Computed values

1. tetragonal GeSiC2 (P-4m2, No. 115), ε_biax = -2.25% in the (001) plane, all other strains zero: DFT (LDA) conduction-band effective mass 0.30 mₑ
2. monoclinic BaLa2HfO6 (P2_1/c, No. 14): DFT (LDA) conduction-band effective mass 0.71 mₑ
3. trigonal InScAlN3 (P3m1, No. 156): DFT (r2SCAN) conduction-band effective mass 0.28 mₑ
4. trigonal Sc2InN3 (P-3m1, No. 164), +2% (10-10) biaxial strain: r2SCAN+D3(BJ) (remark: doubtful) conduction-band effective mass 0.60 mₑ
5. BaAl2ZrO6 (R32), at 3 GPa: DFT (PBEsol) conduction-band effective mass 1.27 mₑ
6. trigonal Cu2AlGaO4 (P-3m1, No. 164), -1% (0001) biaxial strain: WC conduction-band effective mass 0.52 mₑ
7. rhombohedral Hf2Zr3O10 (R-3m, No. 166), +1% (0001) biaxial strain: RPBE conduction-band effective mass 0.90 mₑ
8. cubic Ba2BiSbO6, -1.2% (001) biaxial strain: GLLB-SC conduction-band effective mass 0.36 mₑ
9. orthorhombic CaPbSn2O6 (Pmm2, No. 25): WC conduction-band effective mass 0.24 mₑ
10. tetragonal InSc4N5 (I4/m, No. 87): DFT (PBE) conduction-band effective mass 0.56 mₑ
11. orthorhombic Pb2SnTiO6 (Pmm2, No. 25): TPSS conduction-band effective mass 0.76 mₑ
12. trigonal PbCdSe2 (P3m1, No. 156): rev-vdW-DF2 (remark: doubtful) conduction-band effective mass 0.36 mₑ
13. monoclinic Al2B3N3P2 (Cm, No. 8): LAK conduction-band effective mass 0.49 mₑ
14. monoclinic MgZnW2O8 (P2, No. 3): DFT (r2SCAN) conduction-band effective mass 1.84 mₑ
15. rhombohedral Ca2SiCO6 (R32, No. 155): r2SCAN+D3(BJ) conduction-band effective mass 0.71 mₑ
16. tetragonal ZnSnO2 (P4/nmm, No. 129), under an applied pressure of 16 GPa: rev-vdW-DF2 (remark: doubtful: the gap is so narrow that the bands may be inverted) conduction-band effective mass 0.38 mₑ
17. tetragonal PbAl2Te4 (I422, No. 97): DFT (PBEsol) conduction-band effective mass 0.16 mₑ
18. cubic Li8Te3O (Pm-3m, No. 221): RPBE conduction-band effective mass 0.38 mₑ
19. trigonal LaScO3 (P3m1, No. 156): DFT (r2SCAN) conduction-band effective mass 1.02 mₑ
20. CdBiS2Cl (Pnma), -1% biaxial strain in the (100) plane: DFT (PBE) conduction-band effective mass 0.38 mₑ
21. rhombohedral MgHgS2 (R3m, No. 160): GLLB-SC conduction-band effective mass 0.16 mₑ
22. orthorhombic Cs2Pb2Br3I3 (Pmmm, No. 47), under an applied pressure of 1 GPa: DFT (PBE) conduction-band effective mass 0.13 mₑ
23. TaNbO5 (P2/m), +1.2% biaxial strain in the (001) plane: DFT (r2SCAN) (remark: doubtful) conduction-band effective mass 1.48 mₑ
24. scheelite-type AgTcO4, +3% uniaxial strain parallel to [001]: r2SCAN+SOC conduction-band effective mass 1.33 mₑ